Relaxed structures from a DFT study of Ir(MeCp)(chd) adsorbed on Ir(211) precovered with 7.7 NH per nm²

They can include metastable forms and reference structures, such as a clean host or a free molecule. Learned potentials proposed many of the starting structures, and made any amorphous part.

A slab (C12H29Ir121N14), relaxed in rev-vdW-DF2 with the first 60 atoms held:
176
Lattice="13.643 0 0 -2.7286 13.3674 0 0 0 30" pbc="T T F"
Ir 6.822 0 6
Ir -0.273 1.337 6
Ir 6.276 2.674 6
Ir -0.819 4.01 6
Ir 5.73 5.347 6
Ir -1.364 6.684 6
Ir 5.184 8.02 6
Ir -1.91 9.357 6
Ir 4.639 10.694 6
Ir -2.456 12.031 6
Ir 2.183 0.446 6.788
Ir 8.732 1.782 6.788
Ir 1.637 3.119 6.788
Ir 8.186 4.456 6.788
Ir 1.091 5.792 6.788
Ir 7.64 7.129 6.788
Ir 0.546 8.466 6.788
Ir 7.094 9.803 6.788
Ir 0 11.139 6.788
Ir 6.549 12.476 6.788
Ir 11.187 0.891 7.575
Ir 4.093 2.228 7.575
Ir 10.642 3.565 7.575
Ir 3.547 4.901 7.575
Ir 10.096 6.238 7.575
Ir 3.002 7.575 7.575
Ir 9.55 8.912 7.575
Ir 2.456 10.248 7.575
Ir 9.004 11.585 7.575
Ir 1.91 12.922 7.575
Ir 0 0 8.363
Ir 6.549 1.337 8.363
Ir -0.546 2.674 8.363
Ir 6.003 4.01 8.363
Ir -1.091 5.347 8.363
Ir 5.457 6.684 8.363
Ir -1.637 8.02 8.363
Ir 4.912 9.357 8.363
Ir -2.183 10.694 8.363
Ir 4.366 12.031 8.363
Ir 9.004 0.446 9.151
Ir 1.91 1.782 9.151
Ir 8.459 3.119 9.151
Ir 1.364 4.456 9.151
Ir 7.913 5.792 9.151
Ir 0.819 7.129 9.151
Ir 7.367 8.466 9.151
Ir 0.273 9.803 9.151
Ir 6.822 11.139 9.151
Ir -0.273 12.476 9.151
Ir 4.366 0.891 9.938
Ir 10.914 2.228 9.938
Ir 3.82 3.565 9.938
Ir 10.369 4.901 9.938
Ir 3.274 6.238 9.938
Ir 9.823 7.575 9.938
Ir 2.729 8.912 9.938
Ir 9.277 10.248 9.938
Ir 2.183 11.585 9.938
Ir 8.732 12.922 9.938
Ir 6.813 -0.001 10.698
Ir 13.357 1.339 10.732
Ir 6.256 2.681 10.71
Ir 12.812 3.993 10.718
Ir 5.715 5.351 10.731
Ir 12.259 6.682 10.697
Ir 5.175 8.011 10.717
Ir 11.718 9.352 10.698
Ir 4.626 10.692 10.697
Ir 11.171 12.03 10.71
Ir 2.175 0.447 11.448
Ir 8.702 1.773 11.501
Ir 1.64 3.129 11.463
Ir 8.175 4.457 11.476
Ir 1.068 5.786 11.479
Ir 7.649 7.133 11.462
Ir 0.537 8.466 11.502
Ir 7.076 9.805 11.527
Ir -0.012 11.118 11.479
Ir 6.543 12.487 11.459
Ir 2.477 10.25 12.239
Ir 11.185 0.896 12.304
Ir 4.049 2.225 12.317
Ir 10.64 3.556 12.268
Ir 3.542 4.905 12.308
Ir 10.072 6.249 12.33
Ir 3.006 7.578 12.288
Ir 9.563 8.915 12.304
Ir 9.01 11.579 12.29
Ir 1.892 12.912 12.287
Ir 6.493 1.323 13.036
Ir 12.513 5.373 13.048
Ir 5.929 3.989 13.129
Ir 5.393 6.704 13.143
Ir -1.607 8.018 13.062
Ir 4.867 9.353 13.059
Ir -2.161 10.653 13.078
Ir 4.292 12.007 13.072
Ir 13.023 2.668 13.151
Ir 10.847 13.316 13.164
Ir 0.746 7.103 13.827
Ir 0.268 9.787 13.822
Ir -0.305 12.451 13.786
Ir 8.949 0.433 13.889
Ir 1.912 1.773 13.888
Ir 8.425 3.097 13.897
Ir 1.326 4.457 13.908
Ir 7.95 5.806 13.916
Ir 6.797 11.121 13.902
Ir 7.352 8.55 13.97
Ir 10.414 4.932 14.586
Ir 2.7 8.961 14.634
Ir 9.315 10.254 14.569
Ir 2.114 11.579 14.607
Ir 4.506 0.9 14.727
Ir 3.864 3.474 14.731
Ir 9.904 7.56 14.676
N 5.329 12.234 14.743
Ir 8.699 12.824 14.686
N 1.102 0.154 14.801
Ir 10.95 2.212 14.813
N 0.493 2.887 14.804
N 7.045 4.229 14.783
Ir 3.297 6.25 14.783
N 6.518 6.953 14.786
N 9.007 1.828 15.35
N 1.339 5.895 15.332
N 1.285 10.035 15.61
H 4.807 12.248 15.632
H 0.694 0.124 15.744
H 6.599 4.231 15.712
H 6.119 6.799 15.721
H 0.159 2.743 15.764
H -1.309 8.776 15.835
N 11.153 3.847 15.94
N 11.763 0.811 16
N 4.261 4.959 15.979
N 3.441 7.809 16.003
N 2.596 12.935 15.971
C 11.285 8.661 16.109
N 4.055 2.149 16.18
H 8.574 1.759 16.281
H 0.939 5.799 16.274
Ir 7.464 10.24 16.343
C 10.407 9.827 16.395
H -1.702 11.352 16.435
H 11.931 4.007 16.596
C 10.725 7.451 16.635
H 0.967 9.971 16.586
H 4.608 10.246 16.591
C 9.328 7.751 16.812
H 4.768 2.32 16.909
H 3.876 4.83 16.93
H 11.259 6.534 16.877
H 2.15 12.88 16.901
H 11.443 0.721 16.977
H 3.036 7.751 16.952
C 9.196 9.23 17.089
C 11.097 11.005 17.052
H 8.609 7.018 17.183
H 5.779 8.145 17.231
C 5.491 10.27 17.234
H 10.4 11.843 17.201
H 5.879 12.457 17.213
C 6.194 11.472 17.562
C 6.181 9.073 17.651
H -2.148 10.701 18.041
H 9.222 9.411 18.177
C 7.423 11.258 18.278
H 8.09 12.122 18.377
H 7.483 8.156 19.091
C 6.745 8.973 19.053
C 7.392 10.309 19.464
H 5.938 8.687 19.753
H 8.407 10.153 19.86
H 6.822 10.789 20.28

A slab (C12H29Ir121N14), relaxed in rev-vdW-DF2 with the first 60 atoms held:
176
Lattice="13.643 0 0 -2.7286 13.3674 0 0 0 30" pbc="T T F"
Ir 6.822 0 6
Ir -0.273 1.337 6
Ir 6.276 2.674 6
Ir -0.819 4.01 6
Ir 5.73 5.347 6
Ir -1.364 6.684 6
Ir 5.184 8.02 6
Ir -1.91 9.357 6
Ir 4.639 10.694 6
Ir -2.456 12.031 6
Ir 2.183 0.446 6.788
Ir 8.732 1.782 6.788
Ir 1.637 3.119 6.788
Ir 8.186 4.456 6.788
Ir 1.091 5.792 6.788
Ir 7.64 7.129 6.788
Ir 0.546 8.466 6.788
Ir 7.094 9.803 6.788
Ir 0 11.139 6.788
Ir 6.549 12.476 6.788
Ir 11.187 0.891 7.575
Ir 4.093 2.228 7.575
Ir 10.642 3.565 7.575
Ir 3.547 4.901 7.575
Ir 10.096 6.238 7.575
Ir 3.002 7.575 7.575
Ir 9.55 8.912 7.575
Ir 2.456 10.248 7.575
Ir 9.004 11.585 7.575
Ir 1.91 12.922 7.575
Ir 0 0 8.363
Ir 6.549 1.337 8.363
Ir -0.546 2.674 8.363
Ir 6.003 4.01 8.363
Ir -1.091 5.347 8.363
Ir 5.457 6.684 8.363
Ir -1.637 8.02 8.363
Ir 4.912 9.357 8.363
Ir -2.183 10.694 8.363
Ir 4.366 12.031 8.363
Ir 9.004 0.446 9.151
Ir 1.91 1.782 9.151
Ir 8.459 3.119 9.151
Ir 1.364 4.456 9.151
Ir 7.913 5.792 9.151
Ir 0.819 7.129 9.151
Ir 7.367 8.466 9.151
Ir 0.273 9.803 9.151
Ir 6.822 11.139 9.151
Ir -0.273 12.476 9.151
Ir 4.366 0.891 9.938
Ir 10.914 2.228 9.938
Ir 3.82 3.565 9.938
Ir 10.369 4.901 9.938
Ir 3.274 6.238 9.938
Ir 9.823 7.575 9.938
Ir 2.729 8.912 9.938
Ir 9.277 10.248 9.938
Ir 2.183 11.585 9.938
Ir 8.732 12.922 9.938
Ir 6.806 0.002 10.702
Ir 13.364 1.333 10.724
Ir 6.257 2.668 10.706
Ir 12.812 4.005 10.725
Ir 5.715 5.354 10.721
Ir 12.255 6.681 10.704
Ir 5.193 8.013 10.71
Ir 11.72 9.347 10.72
Ir 4.624 10.691 10.681
Ir 11.165 12.024 10.711
Ir 2.173 0.444 11.442
Ir 8.706 1.793 11.476
Ir 1.627 3.123 11.476
Ir 8.16 4.455 11.521
Ir 1.091 5.794 11.463
Ir 7.653 7.133 11.468
Ir 0.528 8.463 11.512
Ir 7.084 9.787 11.496
Ir -0.01 11.124 11.489
Ir 6.524 12.496 11.467
Ir 2.483 10.261 12.235
Ir 11.181 0.891 12.285
Ir 4.052 2.214 12.316
Ir 10.643 3.558 12.28
Ir 3.547 4.909 12.288
Ir 10.068 6.243 12.322
Ir 3.013 7.589 12.281
Ir 9.561 8.908 12.322
Ir 9.021 11.604 12.293
Ir 1.903 12.915 12.293
Ir 5.942 3.988 13.03
Ir 13.03 2.682 13.131
Ir 12.483 5.314 13.133
Ir 5.421 6.699 13.114
Ir 4.874 9.39 13.055
Ir -2.153 10.652 13.085
Ir 4.365 11.99 13.058
Ir 6.489 1.306 13.15
Ir 11.988 8.059 13.162
Ir 10.851 13.319 13.191
Ir 8.975 0.421 13.793
Ir 0.317 9.851 13.841
Ir 6.802 11.149 13.768
Ir -0.307 12.471 13.789
Ir 1.913 1.773 13.914
Ir 1.378 4.45 13.888
Ir 7.855 5.797 13.922
Ir 0.875 7.132 13.918
Ir 7.312 8.557 13.943
Ir 8.319 3.081 13.97
N -0.977 6.746 14.507
Ir 10.254 4.841 14.606
Ir 2.74 8.982 14.621
Ir 9.283 10.272 14.565
Ir 2.208 11.598 14.619
Ir 4.375 0.918 14.739
Ir 10.953 2.222 14.723
Ir 3.955 3.51 14.72
Ir 9.775 7.623 14.73
Ir 8.601 12.85 14.658
N 1.097 0.154 14.831
N 7.596 1.414 14.836
N 0.5 2.924 14.791
Ir 3.392 6.262 14.783
N 6.469 6.961 14.802
N 1.487 5.841 15.348
N 8.402 4.519 15.388
H -1.29 6.617 15.473
N 1.36 10.064 15.627
H 7.154 1.242 15.749
H 0.077 2.901 15.73
H 6.048 6.835 15.731
H 0.755 0.103 15.797
N 11.379 0.83 16.006
N 11.25 3.781 15.989
N 4.322 4.981 15.953
N 3.501 7.835 16.002
H -1.498 8.799 16.008
N 2.469 12.987 15.967
N 3.986 2.203 16.202
C 11.082 8.694 16.235
Ir 7.32 10.427 16.236
H 8.041 4.471 16.349
H 1.076 5.756 16.288
H 4.468 10.435 16.265
C 10.232 9.892 16.471
H -1.841 11.377 16.535
H 1.07 10.013 16.613
C 10.457 7.505 16.747
H 5.651 12.674 16.688
C 9.064 7.862 16.839
H 4.733 2.328 16.907
H 10.718 3.657 16.868
H 4.036 4.876 16.939
H 3.028 7.767 16.92
H 2.143 12.906 16.941
H 11.768 0.899 16.954
C 5.295 10.522 16.972
H 10.932 6.576 17.067
C 8.964 9.351 17.097
C 10.928 11.064 17.129
H 8.297 7.165 17.185
H 5.6 8.412 17.217
C 5.952 11.765 17.211
H 10.242 11.918 17.233
C 5.963 9.386 17.562
C 7.144 11.647 18.02
H 11.283 10.775 18.138
H 7.789 12.531 18.059
H 8.919 9.547 18.184
C 6.423 9.456 19.005
H 7.135 8.639 19.203
C 7.071 10.825 19.294
H 5.56 9.275 19.672
H 8.079 10.701 19.72
H 6.492 11.387 20.049

A slab (C12H29Ir121N14), relaxed in rev-vdW-DF2 with the first 60 atoms held:
176
Lattice="13.643 0 0 -2.7286 13.3674 0 0 0 30" pbc="T T F"
Ir 6.822 0 6
Ir -0.273 1.337 6
Ir 6.276 2.674 6
Ir -0.819 4.01 6
Ir 5.73 5.347 6
Ir -1.364 6.684 6
Ir 5.184 8.02 6
Ir -1.91 9.357 6
Ir 4.639 10.694 6
Ir -2.456 12.031 6
Ir 2.183 0.446 6.788
Ir 8.732 1.782 6.788
Ir 1.637 3.119 6.788
Ir 8.186 4.456 6.788
Ir 1.091 5.792 6.788
Ir 7.64 7.129 6.788
Ir 0.546 8.466 6.788
Ir 7.094 9.803 6.788
Ir 0 11.139 6.788
Ir 6.549 12.476 6.788
Ir 11.187 0.891 7.575
Ir 4.093 2.228 7.575
Ir 10.642 3.565 7.575
Ir 3.547 4.901 7.575
Ir 10.096 6.238 7.575
Ir 3.002 7.575 7.575
Ir 9.55 8.912 7.575
Ir 2.456 10.248 7.575
Ir 9.004 11.585 7.575
Ir 1.91 12.922 7.575
Ir 0 0 8.363
Ir 6.549 1.337 8.363
Ir -0.546 2.674 8.363
Ir 6.003 4.01 8.363
Ir -1.091 5.347 8.363
Ir 5.457 6.684 8.363
Ir -1.637 8.02 8.363
Ir 4.912 9.357 8.363
Ir -2.183 10.694 8.363
Ir 4.366 12.031 8.363
Ir 9.004 0.446 9.151
Ir 1.91 1.782 9.151
Ir 8.459 3.119 9.151
Ir 1.364 4.456 9.151
Ir 7.913 5.792 9.151
Ir 0.819 7.129 9.151
Ir 7.367 8.466 9.151
Ir 0.273 9.803 9.151
Ir 6.822 11.139 9.151
Ir -0.273 12.476 9.151
Ir 4.366 0.891 9.938
Ir 10.914 2.228 9.938
Ir 3.82 3.565 9.938
Ir 10.369 4.901 9.938
Ir 3.274 6.238 9.938
Ir 9.823 7.575 9.938
Ir 2.729 8.912 9.938
Ir 9.277 10.248 9.938
Ir 2.183 11.585 9.938
Ir 8.732 12.922 9.938
Ir 6.814 0.001 10.704
Ir 13.359 1.33 10.725
Ir 6.256 2.668 10.707
Ir 12.813 4.005 10.713
Ir 5.712 5.355 10.723
Ir 12.261 6.678 10.699
Ir 5.176 8.011 10.716
Ir 11.719 9.354 10.703
Ir 4.63 10.692 10.693
Ir 11.167 12.028 10.714
Ir 2.175 0.445 11.446
Ir 8.705 1.789 11.476
Ir 1.624 3.122 11.478
Ir 8.163 4.463 11.509
Ir 1.084 5.798 11.462
Ir 7.648 7.129 11.47
Ir 0.542 8.466 11.5
Ir 7.086 9.792 11.524
Ir -0.01 11.122 11.483
Ir 6.544 12.484 11.461
Ir 2.482 10.253 12.24
Ir 11.161 0.892 12.297
Ir 4.048 2.223 12.317
Ir 10.649 3.556 12.274
Ir 3.546 4.91 12.295
Ir 10.109 6.252 12.296
Ir 3.016 7.581 12.293
Ir 9.561 8.904 12.312
Ir 9.02 11.577 12.313
Ir 1.898 12.914 12.294
Ir 5.944 4 13.04
Ir 6.469 1.345 13.125
Ir 13.031 2.684 13.132
Ir 12.504 5.373 13.077
Ir 5.414 6.68 13.146
Ir -1.6 8.018 13.061
Ir 4.874 9.355 13.058
Ir -2.159 10.658 13.084
Ir 4.302 11.993 13.072
Ir 10.86 13.318 13.177
Ir 0.743 7.108 13.824
Ir 0.27 9.79 13.824
Ir -0.304 12.463 13.788
Ir 8.987 0.472 13.887
Ir 1.912 1.786 13.912
Ir 8.375 3.14 13.942
Ir 1.339 4.491 13.879
Ir 7.912 5.802 13.907
Ir 6.84 11.08 13.909
Ir 7.338 8.516 13.982
Ir 10.366 4.867 14.588
Ir 2.7 8.97 14.63
Ir 9.311 10.234 14.586
Ir 2.122 11.579 14.608
Ir 8.675 12.887 14.626
Ir 4.39 0.893 14.733
Ir 10.983 2.172 14.736
Ir 3.945 3.504 14.733
Ir 9.927 7.571 14.664
N 5.398 12.212 14.711
N 1.105 0.16 14.822
N 7.56 1.551 14.8
N 0.505 2.944 14.785
Ir 3.293 6.244 14.778
N 6.497 6.907 14.812
N 1.331 5.899 15.33
N 8.489 4.552 15.384
N 1.288 10.041 15.612
H 4.893 12.227 15.607
H 7.149 1.372 15.727
H 0.073 2.941 15.72
H 6.093 6.74 15.743
H 0.752 0.09 15.782
H -1.31 8.811 15.829
N 11.322 3.742 15.934
N 4.251 4.981 15.986
N 3.449 7.812 15.985
N 2.61 12.971 15.956
N 11.382 0.788 16.082
C 11.291 8.658 16.113
N 4.047 2.179 16.189
H 8.097 4.489 16.333
H 0.914 5.769 16.261
Ir 7.447 10.12 16.346
C 10.381 9.793 16.425
H -1.761 11.346 16.486
C 10.774 7.418 16.612
H 0.967 9.972 16.587
H 4.605 10.188 16.617
H 12.079 0.915 16.831
H 11.341 6.512 16.821
C 9.368 7.676 16.801
H 4.777 2.308 16.91
H 10.858 3.655 16.853
H 3.892 4.843 16.945
H 3.067 7.758 16.943
H 2.175 12.889 16.89
C 9.189 9.144 17.108
C 11.038 10.983 17.094
H 8.668 6.922 17.167
H 10.321 11.805 17.234
H 5.942 12.393 17.16
H 5.737 8.078 17.321
C 5.49 10.21 17.258
C 6.224 11.409 17.539
C 6.158 9.013 17.707
H 11.432 10.689 18.088
H 9.203 9.306 18.198
C 7.45 11.198 18.253
H 8.129 12.056 18.308
H 7.477 8.122 19.146
C 6.746 8.946 19.101
C 7.417 10.284 19.466
H 5.951 8.688 19.825
H 8.432 10.126 19.859
H 6.861 10.796 20.272

A slab (C12H29Ir121N14), relaxed in rev-vdW-DF2 with the first 60 atoms held:
176
Lattice="13.643 0 0 -2.7286 13.3674 0 0 0 30" pbc="T T F"
Ir 6.822 0 6
Ir -0.273 1.337 6
Ir 6.276 2.674 6
Ir -0.819 4.01 6
Ir 5.73 5.347 6
Ir -1.364 6.684 6
Ir 5.184 8.02 6
Ir -1.91 9.357 6
Ir 4.639 10.694 6
Ir -2.456 12.031 6
Ir 2.183 0.446 6.788
Ir 8.732 1.782 6.788
Ir 1.637 3.119 6.788
Ir 8.186 4.456 6.788
Ir 1.091 5.792 6.788
Ir 7.64 7.129 6.788
Ir 0.546 8.466 6.788
Ir 7.094 9.803 6.788
Ir 0 11.139 6.788
Ir 6.549 12.476 6.788
Ir 11.187 0.891 7.575
Ir 4.093 2.228 7.575
Ir 10.642 3.565 7.575
Ir 3.547 4.901 7.575
Ir 10.096 6.238 7.575
Ir 3.002 7.575 7.575
Ir 9.55 8.912 7.575
Ir 2.456 10.248 7.575
Ir 9.004 11.585 7.575
Ir 1.91 12.922 7.575
Ir 0 0 8.363
Ir 6.549 1.337 8.363
Ir -0.546 2.674 8.363
Ir 6.003 4.01 8.363
Ir -1.091 5.347 8.363
Ir 5.457 6.684 8.363
Ir -1.637 8.02 8.363
Ir 4.912 9.357 8.363
Ir -2.183 10.694 8.363
Ir 4.366 12.031 8.363
Ir 9.004 0.446 9.151
Ir 1.91 1.782 9.151
Ir 8.459 3.119 9.151
Ir 1.364 4.456 9.151
Ir 7.913 5.792 9.151
Ir 0.819 7.129 9.151
Ir 7.367 8.466 9.151
Ir 0.273 9.803 9.151
Ir 6.822 11.139 9.151
Ir -0.273 12.476 9.151
Ir 4.366 0.891 9.938
Ir 10.914 2.228 9.938
Ir 3.82 3.565 9.938
Ir 10.369 4.901 9.938
Ir 3.274 6.238 9.938
Ir 9.823 7.575 9.938
Ir 2.729 8.912 9.938
Ir 9.277 10.248 9.938
Ir 2.183 11.585 9.938
Ir 8.732 12.922 9.938
Ir 6.803 -0.001 10.692
Ir 13.349 1.341 10.705
Ir 6.259 2.669 10.711
Ir 12.813 4.009 10.722
Ir 5.714 5.344 10.709
Ir 12.267 6.676 10.705
Ir 5.173 8.013 10.708
Ir 11.714 9.362 10.704
Ir 4.611 10.69 10.715
Ir 11.176 12.026 10.714
Ir 8.177 4.452 11.436
Ir 7.072 9.804 11.45
Ir -0.002 11.134 11.444
Ir 2.158 0.436 11.496
Ir 8.704 1.78 11.51
Ir 1.634 3.122 11.456
Ir 1.081 5.787 11.465
Ir 7.614 7.154 11.543
Ir 0.512 8.465 11.484
Ir 6.519 12.478 11.5
Ir 11.205 0.898 12.253
Ir 4.086 2.233 12.269
Ir 10.63 3.565 12.314
Ir 3.522 4.893 12.343
Ir 10.096 6.242 12.29
Ir 2.988 7.569 12.301
Ir 9.568 8.92 12.269
Ir 2.447 10.22 12.294
Ir 8.998 11.589 12.297
Ir 1.91 12.925 12.275
Ir 6.548 1.296 13.088
Ir 12.499 5.354 13.142
Ir 5.441 6.676 13.059
Ir 11.981 8.037 13.076
Ir 4.85 9.337 13.139
Ir 4.34 12.066 13.08
Ir 10.876 13.364 13.073
Ir 13.046 2.643 13.155
Ir 5.959 3.983 13.15
Ir 11.396 10.699 13.175
Ir 8.972 0.426 13.842
Ir 1.893 1.76 13.817
Ir 8.41 3.117 13.838
Ir 7.895 5.752 13.804
Ir 0.808 7.161 13.794
Ir 0.253 9.777 13.822
Ir 6.757 11.128 13.801
Ir -0.24 12.511 13.844
Ir 1.382 4.459 13.994
Ir 7.347 8.387 13.98
Ir 4.354 0.818 14.596
Ir 10.836 2.204 14.621
Ir 9.834 7.555 14.636
Ir 2.213 11.666 14.606
Ir 3.858 3.55 14.723
Ir 10.442 4.859 14.734
Ir 3.449 6.159 14.743
Ir 2.659 8.889 14.707
Ir 9.27 10.26 14.684
Ir 8.7 12.929 14.669
N 0.532 2.814 14.819
N 7.06 4.25 14.826
N -0.021 5.668 14.807
N 5.94 9.591 14.797
N -1.061 10.943 14.803
N 10.006 0.663 15.603
H 0.098 2.746 15.749
H 6.565 4.29 15.731
H -0.446 5.591 15.738
N 8.522 8.674 15.65
H 5.559 9.513 15.747
H -1.434 10.894 15.758
N 2.734 10.43 15.928
N 4.456 2.128 15.952
N 11.18 3.531 16.038
N 10.427 6.329 15.995
N 3.355 7.618 15.976
N 9.248 11.664 16.038
N 4.351 4.962 16.066
H 4.409 13.238 16.183
H 9.652 0.647 16.569
H 8.216 8.566 16.626
H 5.053 2.242 16.783
H 10.68 3.436 16.934
H 3.793 4.872 16.933
H 3.751 7.729 16.917
H 3.157 10.517 16.861
H 10.262 6.311 17.008
H 8.796 11.574 16.96
H 8.461 3.414 17.086
C 4.381 12.864 17.204
H 6.472 12.08 17.546
H 6.303 3.873 17.82
H 2.244 13.192 17.8
C 5.466 12.247 17.932
C 3.232 12.82 18.061
C 8.433 3.51 18.185
H 9.977 1.936 18.421
H 9.076 4.377 18.443
C 6.992 3.735 18.67
C 8.993 2.238 18.802
Ir 7.516 0.701 18.996
C 4.985 11.801 19.211
H 6.915 4.663 19.268
C 3.599 12.159 19.284
C 6.546 2.55 19.51
H 5.467 2.49 19.695
H 5.669 9.958 20.087
H 2.94 11.971 20.129
C 8.763 1.934 20.201
C 5.768 11.047 20.238
H 6.837 11.295 20.183
C 7.393 2.097 20.592
H 9.516 1.52 20.875
H 5.417 11.273 21.255
H 7.033 1.805 21.58
